DFT results

ZnO, pair made of substitutional Al on the Zn site and a Zn-site vacancy (Al_Zn–V_Zn), charge +1, spin 1, about Cs symmetry, nucleus: Zn with 4 O at 1.94 to 2.00 Å, 2.0 Å from the atom with the most spin, mean of 2 alike, the lower in isotropic coupling's size of 2 such by DD-PBE0 on HSE06 geometries (remark: the isotropic part lacks core polarization) => isotropic part of the zinc-67 hyperfine coupling -9.34 MHz, axial hyperfine parameter b(⁶⁷Zn) (where A∥ = a + 2b) -0.92 MHz